Simulation summary

tetragonal rutile stannic oxide, defect pair of Al at the Sn position and the O vacancy, charge +2, spin 1/2, about Cs symmetry, nucleus: Sn with 6 O at 2.04 to 2.10 Å, 4.91 Å from the atom with the most spin, mean of 2 alike by DFT-HSE06 (remark: the isotropic part lacks core polarization) => principal ¹¹⁹Sn hyperfine value (smallest in size) 10.2 MHz, principal ¹¹⁹Sn hyperfine value (middle in size) 11.6 MHz, principal ¹¹⁹Sn hyperfine value (largest in size) 11.7 MHz